DFT results

| Compound | Symmetry | Case | Method | Surface energy γ [J/m2] |
|---|---|---|---|---|
| orthorhombic Mo$_2$N(010) surface | Pmmn | terminated by Mo$_2$N over Mo$_2$N | r2SCAN meta-GGA | 2.70 |